Calculated properties

At the r2SCAN+rVV10//rev-vdW-DF2 level, the reaction N2H4* + Cl* → NH2NH* + HCl* on Mo(110) precovered with 5.3 Cl per nm² (1.12 nm² cell) (remark: the same calculation in rev-vdW-DF2 missed its lab check on clean surfaces' barriers; the layer rearranges into a higher form than its reference, and a lower one may exist; the clean surface's value is doubtful) shows a ΔEa,app (covered − clean), with gas-phase reference states of 0.28 eV.

According to HSE, free-standing 2H-MoSe2 monolayer with Cr at the Mo site has a ground-state charge for electron chemical potential at midgap of 0.00 e, a most positive stable charge state of 0.00 e and a lowest accessible stable charge state q of -1 e.

At the HSE06-D3(BJ)//r2SCAN+rVV10 level, the reaction F* + H* → HF(g) (recombinative desorption) at two bonded surface atoms (Si-F and Si-H) on otherwise H-covered Si(110) (1.25 nm² cell) (remark: r2SCAN+rVV10 missed its lab check on barriers) shows an energy barrier of 3.01 eV, a ΔE‡_rev (adsorbed products) of 0.17 eV and an effective energy barrier including the desorption step (largest climb from any state to any later state) of 3.08 eV.

At the CCSD(T)//ωB97X-D3(BJ) level, gas-phase ligand exchange between GeCl4 and SiH(CH3)3 to form GeHCl3 and SiCl(CH3)3 (remark: not checked against measurements) shows a H(products) − H(reactants) at 298 K of -54.4 kJ mol⁻¹.

According to ωB97X-D3(BJ), the product complex of the gas-phase protolysis CoCp2 + HCl → CoCpCl + CpH (doublet) has a S − S(separated reactants) at 298 K and 1 bar of -132.3 J/(mol K), a net Hirshfeld charge on the first reactant moiety of 0.26 e and a fragment spin population of reactant 1 of 0.97.

At the r2SCAN+rVV10//rev-vdW-DF2 level, the reaction MoBr4* + SiCl3* → MoBr3* + SiBrCl3* on Si-terminated tetragonal MoSi2(112) (remark: the same calculation in rev-vdW-DF2 missed its lab check; close to its periodic image, so may depend on the cell's size; further bonds break past the saddle) shows an Ea relative to separately adsorbed reactants of 1.78 eV.

At the rev-vdW-DF2 level, an ordered monolayer of the thiol C8H18S (R-SH → RS* + ½ H2, R = octyl) on bare Co(0001) (5.44 molecules per nm², 2 per cell) (remark: this kind of calculation missed its lab check; such tilts were far too large) shows an average tilt of the tails away from the perpendicular to the surface of 23 degrees.

According to optB88-vdW//rev-vdW-DF2, the CH3CH2CH adsorbate on the mixed molybdenum/nitrogen termination of beta-Mo2N(001) (remark: the same calculation in rev-vdW-DF2 missed its lab check) has a formation energy with CH4(g) and H2(g) as reference states of 1.63 eV.